We ran MACE-MPA-0 (machine-learned potential) on tetragonal SrCu2S4 in I41/a and found that its G_VRH is 16.02 GPa, its modulus of elasticity (Hill average) is 43.99 GPa, its C11 is 77.85 GPa, its C12 is 42.13 GPa, its C13 is 45.03 GPa and its C33 is 103.5 GPa.
When cubic perovskite BaNbO3 (+2% (110) biaxial strain, out-of-plane dimension fixed) is calculated with PBEsol, the DOS near E_F (about ±0.2 eV) is 0.257 states/eV per atom, the strain energy is 12.96 meV/atom and the average in-plane stress (σ_xx + σ_yy)/2 (tensile > 0) is 7.762 GPa.